Calculations on monoclinic Bi3Cl4ScSe4 in Cm with MACE-MPA-0+D3(BJ) (machine-learned potential) yield a V/N of 28.5 A^3/atom.